compound	space group	case	theory	remark	result
HfZrO4	Pc	Ga on Hf's site next to N on O's site, polar orthorhombic phase, Hf and Zr in alternate (001) planes, charge +1, at a 3-fold site of O, C1 symmetry, local vibrational mode: the only one, mainly a stretch of O-N	DFT (r2SCAN)	its lab check passed, but had no case like this	mode frequency (harmonic) 996 cm⁻¹; ν̃_harm (¹⁴N → ¹⁵N at the defect's N) 979 cm⁻¹; harmonic LVM frequency with one ¹⁶O located 1.39 Å from the defect N replaced by ¹⁸O 968 cm⁻¹
Nd-substituted m-phase HfO2 (P21/c) with a Nd cation fraction of 6.25% and a compensating O-vacancy fraction of 1.56%	-	epitaxial constraint: polar phase (001), biaxial strain -2%, orientation of lowest energy for this phase, 1 SQS, Hf30Nd2O63	DFT (r2SCAN)	not checked against measurements	ΔE vs. polar Pca21 film -26.0 meV per formula unit
additional C atom in a-W36Si14N50	-	one model cell, saddle point controlling the easiest unbounded migration path, neighbouring N (1.29 Å) and W (2.18, 2.28 Å), no ZPE	DFT (r2SCAN)	not checked against measurements; the glass itself settled at a site, which makes this unsure; the glass itself settled at a saddle, which makes this unsure; a most stable site has a host atom moved to another place, and a lower one may have been missed; for H in metallic glasses such barriers are mostly above the measured ones; a learned potential made the glass	diffusion activation energy ED 3.21 eV
bare GaN(10-10) surface	-	surface N atom (bonded to H and 3 Ga; level with the adsorbate-free surface's top heavy atom) beside reacted H2O2 (split into HO2 (on Ga) and H (on N)), surface coverage 1.01 nm⁻²	r2SCAN ΔSCF on r2SCAN+rVV10 geometries	its lab check passed, but had no case like this; other products may be lower	N 1s binding energy (referenced to the vacuum level of the adsorbate-free surface, calibrated to one measured line) 402.74 eV; N 1s binding energy shift relative to the substrate peak 0.95 eV; N 1s core-level shift excluding final-state screening, relative to the same line of the substrate 0.23 eV; final-state (screening) contribution to the N 1s binding energy shift from the substrate line 0.72 eV
N on O's site near the interface of amorphous HfO2 on amorphous InGaZn4O7	-	5.5 Å into the amorphous HfO2 from interface 2, at a site bonded to 4 Hf	hybrid DFT (HSE06)	one site in one model; includes a wider rearrangement of the stack; not converged with the cell's size; this method missed its lab check	Et − Ev (+4/-1), a-HfO2 2.23 eV; (+4/-1) charge transition level below the CBM of amorphous HfO2 3.33 eV
monolayer of MoS2, then modified (S replaced by O: 8.6 per nm²)	-	recoil ejection of MoO from the surface, kick along the outward normal to the group MoO as a whole with ligands that it shared with its neighbours, which has 3 Mo-S, 2 Mo-O and 2 O-Mo bonds to the surface and whose Mo lies 1.63 Å below the highest atom, 1.40 nm² cell at 0 K, one trajectory after a recoil of 18.8 eV	r2SCAN molecular dynamics	-	largest substrate-atom displacement u_max at the instant the emitted MoO gets clear 3.43 Å
amorphous ternary oxide containing indium and gallium in a mole ratio of 1 to 5	-	Ga atom (bonded to 6 O; 3.49 Å from the defect) at an O vacancy holding one H (charge -1; as H on metal; the missing O was bonded to 1 In and 2 Ga; nearest metals In at 1.8 Å, Ga at 2.0 Å, Ga at 2.2 Å, Ga at 3.3 Å and Ga at 3.5 Å)	DFT (r2SCAN)	not checked against measurements; a learned potential made the glass; metals trap two of the electrons, and in HSE06 such forms are almost never as stable as charge +1; without the cell's charged background, about 0.2 eV higher per unit of positive charge; with the core hole its sign may differ	Ga 1s XPS binding energy shift (initial-state approximation) referenced to the mean of all Ga sites in the defect-free film -0.25 eV; Ga 1s BE shift (initial state only, same atom, defective minus pristine) -0.04 eV
am-SiO2 with a surface OH concentration of 4.1 per nm²	-	O atom (in a molecule with no bond to the surface; bonded to C; accepting 2 H bonds from O) of intact adsorbed HCHO, surface coverage 0.69 nm⁻²	PBEsol ΔSCF on r2SCAN+rVV10 geometries	its lab check passed, but had no case like this; one small patch, and a learned potential made the glass; the surface is metastable, as it has a lower form; at best metastable, as a reacted form is lower; less sure, as electrons probably drifted into a level that the hole pulls down	O 1s binding energy (referenced to the vacuum level of the adsorbate-free surface, calibrated to one measured line) 539.67 eV; O 1s binding energy shift relative to the substrate peak 1.51 eV
AlN(10-10) with one NH2 on each surface Al atom and one H on each surface N atom	-	Cl atom (bonded to B) of intact adsorbed BCl3, surface coverage 1.08 nm⁻²	HSE06 ΔSCF on r2SCAN+rVV10 geometries	its lab check passed, but had no case like this	Cl 2p3/2 binding energy (referenced to the vacuum level of the adsorbate-free surface, calibrated to one measured line) 203.25 eV
amorphous ternary oxide containing indium and gallium in a mole ratio of 1 to 2	-	O atom (bonded to 2 In and 2 Ga; 3.88 Å from the defect) at interstitial H (charge -1; as a hydroxyl; nearest metals Ga at 2.5 Å, In at 2.7 Å, Ga at 3.1 Å, In at 3.2 Å and Ga at 3.2 Å)	HSE06 on r2SCAN geometries	such values missed their lab check; a learned potential made the glass; the structure isn't a minimum in HSE06; metals trap two of the electrons, and in HSE06 such forms are almost never as stable as charge +1; includes a lasting rearrangement of the glass	C_Q (e²qQ/h) of ¹⁷O -2.08 MHz
Ge_Ga-doped α-Ga2O3 (R-3c) at 3.12% Ga-site occupancy (1.3×10^21 cm^-3)	-	periodically doped with neutral impurities, r2SCAN cell parameters from before doping, excluding SOC	LAK on r2SCAN geometries	not checked against measurements	rigid-band EF − E_CBM of the pure host at equal electron concentration 1.258 eV; rigid-band DOS at EF of the host at the same n-type carrier concentration 2e+21 per eV per cm³
the reaction Ir(CH2CHCH2)(CO)3* + O* → Ir(CO)3* + CH2CH(CH2)O* on Ir(211) precovered with 7.7 O per nm²	-	1.82 nm² cell	optB88-vdW//rev-vdW-DF2	the same calculation in rev-vdW-DF2 missed its lab check on clean surfaces' barriers; an adsorbed state may be short-lived; it may split as it lands; an earlier saddle may be higher	ΔE‡ from the separately adsorbed reactants 1.13 eV